DFT results

compound; case; functional; remark; ⟨E⟩ − E_VBM of the lowest majority-spin Ti d conduction-band level [eV]; bottom edge of the lowest Ti d level (majority spin) in the CB relative to the VBM [eV]; lowest majority-spin Ti d CB resonance, upper edge above Ev [eV]; electron filling of the lowest-lying majority-spin titanium d level within the conduction band [%]; localisation on the Ti atom of the lowest majority-spin Ti d band in the conduction band [%]
Zn₂SnO₄ (P₄₁₂₂) with substitutional Ti_Zn on 3.12% of Zn sites, 7.7×10²⁰ /cm³; neutral impurity under periodic boundary conditions, site surrounded by 6 O, cell held at the undoped r2SCAN lattice, without spin-orbit coupling; r2SCAN; not checked against measurements; 2.70; 2.67; 2.73; 99; 80
monoclinic β-Ga₂O₃ (C2/m) with 1.67% of the Ga atoms replaced by Ti (6.3×10²⁰ cm⁻³); neutral impurity under periodic boundary conditions, site surrounded by 6 O, cell held at the undoped r2SCAN lattice, without spin-orbit coupling; LAK on r2SCAN geometries; "not checked against measurements; dopant states pin the Fermi level, so the carrier count is an estimate"; 3.43; 3.43; 3.44; 93; 89